Formula & Space group & System & lab value & Method & Remark & Result \\
\hline
Au$_{5}$Cu$_{4}$ & #139 & - & - & r²SCAN & doubtful: two programs disagree under PBEsol & lattice constant a 8.689 Å \\
Li$_{2}$O & #62 & under biaxial strain of +1.2% in the (001) plane & unstrained Li2O (fluorite, Fm-3m): density = 2.01 g/cm³ (X-ray) & r²SCAN & - & lattice constant a 5.115 Å; lattice constant b 3.127 Å; lattice constant c 5.779 Å; density 2.147 g/cm³; mean distance to the nearest neighbour 1.940 Å; shortest distance from Li to its first shell of neighbours 1.937 Å \\
Ru$_{2}$PtNi & #65 & - & - & r²SCAN & - & lattice constant a 5.253 Å; lattice constant b 7.652 Å; lattice constant c 2.655 Å; density 14.19 g/cm³; mean distance to the nearest neighbour 2.627 Å; shortest distance from Pt to its first shell of neighbours 2.627 Å \\
NaCd2GaO4 & I-42m & - & - & HSE06 & - & lattice constant a 5.146 Å; lattice constant c 8.869 Å; density 5.396 g/cm³; mean distance to the nearest neighbour 1.999 Å; mean distance from Cd to its 4 nearest neighbours 2.189 Å \\
PtNiAl$_{2}$ & #119 & - & - & r²SCAN & - & lattice constant a 3.615 Å; lattice constant c 8.084 Å; density 9.676 g/cm³; mean distance to the nearest neighbour 2.556 Å \\
WB$_{4}$ & #194 & - & - & r²SCAN & - & lattice constant a 2.950 Å; lattice constant c 10.96 Å; density 9.135 g/cm³; mean distance to the nearest neighbour 1.823 Å \\
Pb$_{4}$SSe$_{2}$Te & #123 & under biaxial strain of -1% in the (001) plane & - & r²SCAN & - & lattice constant a 4.366 Å; lattice constant c 12.46 Å; density 8.015 g/cm³; mean distance to the nearest neighbour 3.032 Å; shortest distance from Te to its first shell of neighbours 3.087 Å; longest distance from Te to its first shell of neighbours 3.271 Å \\
Sr$_{3}$Ga$_{2}$O$_{6}$ & #139 & - & - & HSE06 & - & lattice constant a 3.848 Å; lattice constant c 20.17 Å; density 5.540 g/cm³; mean distance to the nearest neighbour 2.072 Å \\
InGa$_{2}$NSb$_{2}$ & #8 & - & - & r²SCAN & - & lattice constant a 13.52 Å; lattice constant b 3.971 Å; lattice constant c 5.728 Å; density 6.057 g/cm³; mean distance to the nearest neighbour 2.253 Å; β of the conventional cell 114.1 ° \\
InGa2P3 & Cmc21 & - & - & r²SCAN & - & lattice constant a 3.939 Å; lattice constant b 20.56 Å; lattice constant c 6.508 Å; density 4.375 g/cm³; mean distance to the nearest neighbour 2.389 Å; shortest distance from P to its first shell of neighbours 2.353 Å \\
AgZn3InS5 & P1 & - & - & PBEsol & - & lattice constant a 6.386 Å; lattice constant b 6.733 Å; lattice constant c 10.30 Å; density 4.594 g/cm³; mean distance to the nearest neighbour 2.344 Å \\
ordered Si$_{0.1}$Ge$_{0.9}$ & #119 & -0.8% uniaxial deformation along [110] & - & HSE06 & - & lattice constant a 3.990 Å; lattice constant c 28.34 Å; density 5.019 g/cm³; mean distance to the nearest neighbour 2.443 Å; shortest distance from Ge to its first shell of neighbours 2.419 Å; longest distance from Ge to its first shell of neighbours 2.456 Å \\
famatinite-type Cu$_{3}$AsSe$_{4}$ & - & -0.8% uniaxial deformation along [001] & unstrained Cu3AsSe4 (I-42m): density = 5.61 g/cm³; unstrained Cu3AsSe4 (tetragonal, sphalerite-like, I-42m): a = 5.57, c = 10.957 Å & r²SCAN & - & lattice constant a 5.583 Å; lattice constant c 10.97 Å; density 5.649 g/cm³; mean distance to the nearest neighbour 2.391 Å; shortest distance from Cu to its first shell of neighbours 2.378 Å; longest distance from Cu to its first shell of neighbours 2.404 Å \\
NiCu$_{3}$Ag$_{2}$ & #164 & +2% uniaxial deformation along [0001] & - & r²SCAN & - & lattice constant a 2.676 Å; lattice constant c 13.03 Å; density 9.557 g/cm³; mean distance to the nearest neighbour 2.580 Å; shortest distance from Ag to its first shell of neighbours 2.676 Å; longest distance from Ag to its first shell of neighbours 2.761 Å \\
1T-TaSe$_{2}$ & #164 & -2% uniaxial deformation along [1$\bar{1}$00] & unstrained TaSe2 (1T, P-3m1): a = 3.477, c = 6.272 Å, density = 8.569 g/cm³ & r²SCAN+D3(BJ) & - & lattice constant a 3.434 Å; lattice constant c 6.304 Å; density 8.640 g/cm³; mean distance to the nearest neighbour 2.579 Å; shortest distance from Ta to its first shell of neighbours 2.579 Å; longest distance from Ta to its first shell of neighbours 2.589 Å \\
Li$_{2}$HgBr$_{4}$ & #121 & P = 1 GPa & - & r²SCAN & - & lattice constant a 5.787 Å; lattice constant c 11.46 Å; density 4.621 g/cm³; mean distance to the nearest neighbour 2.515 Å; shortest distance from Li to its first shell of neighbours 2.493 Å; longest distance from Li to its first shell of neighbours 2.493 Å \\
antifluorite Rb2O & Fm-3m & - & a = 6.742 Å (cubic), density = 4 g/cm³ (cubic, 298 K) & r²SCAN & - & lattice constant a 6.759 Å; density 4.021 g/cm³; mean distance to the nearest neighbour 2.927 Å \\
RbLaIn$_{2}$Cl$_{6}$ & #146 & - & - & r²SCAN & - & lattice constant a 8.060 Å; lattice constant c 19.20 Å; density 3.075 g/cm³; mean distance to the nearest neighbour 2.903 Å; shortest distance from La to its first shell of neighbours 2.781 Å; longest distance from La to its first shell of neighbours 2.829 Å \\
dhcp Pd & P63/mmc & -1.6% uniaxial strain along [11-20] & unstrained Pd (Fm-3m): density = 12 g/cm³ (near STP) & r²SCAN & - & lattice constant a 2.766 Å; lattice constant c 9.122 Å; density 11.86 g/cm³; mean distance to the nearest neighbour 2.710 Å; shortest distance from Pd to its first shell of neighbours 2.710 Å; longest distance from Pd to its first shell of neighbours 2.790 Å \\
IrCo$_{3}$Si$_{4}$ & #146 & - & - & r²SCAN & - & lattice constant a 6.343 Å; lattice constant c 7.800 Å; density 8.823 g/cm³; mean distance to the nearest neighbour 2.324 Å \\
Zn5S4Te & R3m & - & - & r²SCAN & - & lattice constant a 3.913 Å; lattice constant c 48.07 Å; density 4.553 g/cm³; mean distance to the nearest neighbour 2.357 Å \\
GaAl$_{2}$N$_{3}$ & #129 & - & - & r²SCAN & - & lattice constant a 2.898 Å; lattice constant c 12.34 Å; density 5.312 g/cm³; mean distance to the nearest neighbour 2.014 Å; shortest distance from N to its first shell of neighbours 1.993 Å; longest distance from N to its first shell of neighbours 2.176 Å \\
Ti4Ru & I4/m & - & - & r²SCAN & - & lattice constant a 7.205 Å; lattice constant c 3.086 Å; density 6.064 g/cm³; mean distance to the nearest neighbour 2.628 Å \\
InGa$_{2}$Al$_{3}$Sb$_{6}$ & #156 & under biaxial strain of +2% in the (11$\bar{2}$0) plane & - & r²SCAN & - & lattice constant a 4.457 Å; lattice constant c 22.00 Å; density 4.749 g/cm³; mean distance to the nearest neighbour 2.705 Å; shortest distance from Ga to its first shell of neighbours 2.695 Å; longest distance from Ga to its first shell of neighbours 2.728 Å \\